Simulation summary

Task: estimate the optB86b-vdW result for AgAlTeSe in I212121 (remark: doubtful: it includes the strain energy of another functional's geometry).
Answer: ΔH_mix relative to AgAlTe2 (I-42d) and AgAlSe2 (I-42d) 13.90 meV atom⁻¹

Q: What does optB86b-vdW give for Ag2 Al2 Se3 Te1 in C2 (remark: doubtful: it includes the strain energy of another functional's geometry)?
A: The ΔH_mix relative to AgAlTe2 (I-42d) and AgAlSe2 (I-42d) is 8.703 meV atom⁻¹.